DFT results

## m-ZrO₂, C-on-O substitution, charge +1, spin 1/2, on the O site with 3 Zr at a mean 2.09 Å, about C1 symmetry, nucleus: Zr with 6 O at 2.08 to 2.26 Å and 1 C at 2.29 Å, 2.29 Å from the atom with the most spin
PBEsol on HSE06 geometries results
remark: this charge is never the stable one; the isotropic part lacks core polarization
axial ⁹¹Zr hyperfine coupling b (A∥ = a + 2b): -2.01 MHz

## HfZrO₄ (space group No. 7), F–H defect pair (F_O–Hᵢ), polar orthorhombic phase, Hf and Zr in alternate (001) planes, charge +1, spin 1/2, on the O site with 1 Hf and 2 Zr at a mean 2.11 Å, about C1 symmetry, nucleus: Zr with 6 O at 2.10 to 2.40 Å and 1 F at 2.20 Å, with the most spin
PBEsol on HSE06 geometries results
remark: hardly checked against measurements for such a metal; this charge is never the stable one; the orbital term is left out, and may be large; the isotropic part lacks core polarization
axial ⁹¹Zr hyperfine coupling b (A∥ = a + 2b): -11.4 MHz